Computed values

Task: estimate the HSE06 hybrid DFT result for Mg2PtAuSb2 in P-4m2 (remark: doubtful: it includes the strain energy of another functional's geometry).
Answer: ΔE_mix vs. F-43m MgPtSb and F-43m MgAuSb -27.65 meV per atom